Rb2TcBr2I4 in C2/m was studied in TASK, where its density of states within about 0.2 eV of the Fermi energy equals 1.424 states/eV per atom.